[PBEsol] V2CaB6 [#71]: formation energy = -0.60 eV per atom
[optB88-vdW] Al6PtRh5 [#12], Pb-for-Al substitution (next to 6 Al, 2 Pt and 6 Rh), substitution level 1/18 (remark: doubtful: it includes the strain energy of another functional's geometry): substitution energy = 4.19 eV